DFT results

Formula & Space group & Theory & Computed smallest valence-to-conduction band separation at the same k-point [eV] \\
\hline
LuIrH6 & R-3m & PBE & 1.78 \\